Computed values

| compound | space group | theory | calculated G₀W₀ gap [eV] |
|---|---|---|---|
| Sr3Al3N5 | P-1 | G0W0 from r2SCAN | 3.79 |